Computed values

Task: estimate the DFT-r2SCAN result for V_O with added H near the a-La2O3/a-SiO2 interface (0.3 Å into the amorphous SiO2 from interface 1) (remark: one site in one model; not checked against measurements).
Answer: binding energy (positive if bound) relative to interstitial H 3.5 Å into the amorphous SiO2 (Fermi level at mid-gap of amorphous La2O3) 1.45 eV